DFT results

crystal	space group	case	functional	remark	room-temperature resistivity [micro-ohm cm]	measured
Ta2W3Ni	R-3m	-	DFT (PBEsol)	doubtful	72.8	-
RuPdSi	F-43m	-	DFT (PBEsol)	-	9.1	-
Mg2Zn3Al	R-3m	-	DFT (PBEsol)	-	10.3	-
Ca2GaSn	Amm2	-	DFT (PBEsol)	-	40.8	-
TaNb2Al	P4/mmm	-	DFT (PBEsol)	-	28.0	-
Hf3VN4	P-6m2	-	DFT (PBEsol)	-	66.5	-
Y4CS2	Cmmm	-	DFT (r2SCAN)	-	32.5	-
YAlSi2	P-3m1	-	DFT (r2SCAN)	-	25.7	-
Ti3Si	I4/mmm	-	DFT (PBEsol)	-	47.2	-
Cu	Fm-3m	+2% uniaxial strain along [001], other dimensions held	DFT (r2SCAN)	-	1.8	unstrained Cu (Fm-3m): resistivity 1.673 μΩ cm (293 K)
NiAu2Zn	I-4m2	-	DFT (PBEsol)	-	5.6	-
Ru3Ir	P-6m2	-	DFT (PBEsol)	-	7.4	-